With r²SCAN+rVV10, we obtain for the band of the wag of CH2 bonded to C and three Ru (one mode per cell) at the reacting site after the step ZnEt2 → ZnEt* + Et* on adsorbate-free Ru(0001) (slab model with a cell area of 1.0 nm²) (remark: such values missed their lab check in r2SCAN+rVV10; the product may have lower forms) a harmonic frequency ω of 1384 cm-1 and a harmonic frequency of the deuterated isotopologue (D replacing H) of 1045 cm-1. Calculations on the reaction In(N2H4)2* + 3 F* → In vacancy + InF3(N2H4)2(g) at a top In atom (originally bonded to 3 O and 3 F) on In2O3(111) (bixbyite, Ia-3, fluorinated surface, 3.4 F/nm²) (in-plane supercell area: 1.78 nm2) with ωB97M-V//r²SCAN+rVV10 (remark: not checked against measurements; a state may be metastable) yield a desorption energy of the volatile etch product of 4.45 eV. With ωB97X-D3(BJ), we obtain for the product-side complex in the gas-phase protolytic ligand exchange Ir(NH2)F5 + NH3 → Ir(NH2)2F4 + HF (S = 3/2) a r_Ir–F (bond cleaved in the reaction) of 3.67 angstrom, a MBO of the Ir–F bond that breaks in the reaction of 0.00, a r_H–N (bond cleaved in the reaction) of 2.70 angstrom, a MBO of the H–N bond that breaks in the reaction of 0.00, a r(Ir–N) for the bond made in the reaction of 1.95 angstrom and an Ir-N Mayer bond order (bond formed by the reaction) of 1.00. With optB88-vdW//rev-vdW-DF2, we obtain for AlClI3* → AlClI2* + I* on the Al-terminated NiAl(100) surface (remark: the same calculation in rev-vdW-DF2 missed its lab check; an adsorbate has partly split) an intrinsic activation energy of the surface step, from the adsorbed reactant of 0.02 eV. Calculations on the gas-phase silylation TS for Rh(CH2CHCH2)3 + Si2Cl6 → Rh(CH2CHCH2)2(SiCl3) + SiCl3CH2CHCH2 (singlet-state reaction) with ωB97X-D3(BJ) yield a magnitude of the imaginary vibrational frequency of 116 cm-1 and an overall charge on the first reactant's atoms by Hirshfeld (stockholder) partitioning of 0.58 e. With r2SCAN, we obtain for a Re–N defect pair (Re_Mo–N_S) in 2H-molybdenum(IV) sulfide (#194) (2H phase, at the experimental lattice parameters, q = 0) a S Bader charge (mean of 2 atoms, 4.0 Å from defect centre) of -0.64 e and a net atomic charge from Bader analysis for one Mo atom 4.0 Å from the center of the defect of 1.27 e. Calculations on Co on Hf's site in HfSiO4 (I41/amd) (net spin 5 μB at charge 0 and 4 μB at charge -1) with r2SCAN (remark: such values missed their lab check) yield an accepting-mode phonon energy ħΩ for charge state 0, along the 0/-1 configuration coordinate of 28 meV, a relaxation energy in charge state -1, from the equilibrium geometry of charge state 0 of 0.58 eV, a S (q = -1, from the q = 0 geometry) of 13 and an accepting-mode phonon energy ħΩ for charge state -1, along the 0/-1 configuration coordinate of 29 meV. Calculations on the band of the O-H stretch of OH bonded to Hf (the 2nd highest in wavenumber of 3 such; one mode per cell) at the reacting site before the step Hf-O-H* + SiH(NMe2)3 → Hf-O-SiH(NMe2)2* + HNMe2 (earlier: HfCl4 binds at O-H and loses Cl as HCl, then H2O replaces the grafted group's Cl with OH, releasing HCl (three times)) on OH-terminated α-cristobalite SiO2(101) with 4.9 single Si-OH groups per nm² (slab model with a cell area of 1.6 nm²) with r²SCAN+rVV10 (remark: not checked against measurements) yield an I_IR per cell (E ⊥ surface) of 0.3 km/mol. Calculations on the reaction SiCl4(g) → SiCl3* + Cl* (dissociative adsorption) at the two atoms of one dimer (bare Ge and bare Ge) on Ge(001)-(2×1):H surface, apart from the reacting sites (2.56 nm² simulation cell) with RPBE//r²SCAN+rVV10 (remark: r2SCAN+rVV10 missed its lab check on barriers) yield a barrier of the reverse reaction, largest rise from a local minimum to a saddle point of 1.58 eV. With binary-encounter-Bethe (BEB) theory on G0W0 levels//ωB97X-D3(BJ), we obtain for gaseous SiMe3(OCH2CF3) (name: trimethyl(2,2,2-trifluoroethoxy)silane) (remark: not checked against measurements) a total electron ionization cross section at 100 eV of 20.9 Å², a total electron ionization cross section at 200 eV of 17.5 Å², a total electron ionization cross section at 500 eV of 10.7 Å² and a total electron ionization cross section at 1000 eV of 6.60 Å². Calculations on an O atom (bonded to 1 In and 2 Ga; 3.91 Å from the defect) at interstitial H (charge +1; as a hydroxyl; nearest metals Ga at 2.5 Å, Ga at 2.6 Å, Ga at 2.8 Å, Ga at 2.9 Å and In at 3.1 Å) in amorphous In-Ga oxide (In:Ga = 1:2) with r2SCAN (remark: such values missed their lab check; a learned potential made the glass; includes a lasting rearrangement of the glass) yield an electric quadrupole coupling constant C_Q of the O-17 nucleus of 5.26 MHz and an EFG asymmetry parameter η of 0.41. Calculations on the elementary step TaCl5(ads) + Al(ads) → TaCl4(ads) + AlCl(ads) on Al-terminated Al3Ta(110) at a precoverage of 17.2 Al nm⁻² (periodic surface cell of 1.4 square nanometres) with harmonic transition-state theory on r²SCAN+rVV10//rev-vdW-DF2 (remark: the same calculation in rev-vdW-DF2 missed its lab check on clean surfaces' barriers; an adsorbed state may be short-lived; may be too fast, as any rise to the separated fragments isn't counted) yield a log10 of the site-normalized forward rate constant in s⁻¹ at unit coverages, 200 °C of 10.4, a log10 of the site-normalized forward rate constant in s⁻¹ at unit coverages, 300 °C of 11.0 and a log10 of the site-normalized forward rate constant in s⁻¹ at unit coverages, 400 °C of 11.4.